Simulation summary

| Formula | Symmetry | Theory | Remark | Mixing energy relative to KIrTe₂ and KIrSe₂ in the R3̄m structure [meV atom⁻¹] |
|---|---|---|---|---|
| K2Ir2TeSe3 | Cm | HSE06 | doubtful: it includes the strain energy of another functional's geometry | 17.55 |